According to PBE+D3(BJ), trigonal ordered GaSe0.25S0.75 [P3m1] has a min. optical phonon freq. at Γ (imag. as negative) of 20.98 cm^-1.
According to PBEsol, rhombohedral CaSrNF [R3m] (biaxially strained by -0.5% in the (0001) plane) has a min. optical phonon freq. at Γ (imag. as negative) of 125.6 cm^-1, a one-third of the trace of the high-frequency dielectric tensor of 4.631 and a zero-frequency electronic refractive index (directional average) of 2.152.
According to PET-OMat-S (machine-learned potential), orthorhombic CaMgAsI [Pmm2] has a min. optical phonon freq. at Γ (imag. as negative) of 38.57 cm^-1.
According to EAM (force field), rhombohedral Pt3NiAl4 [R3] (biaxially strained by +1% in the (0001) plane) has a min. optical phonon freq. at Γ (imag. as negative) of 50.98 cm^-1.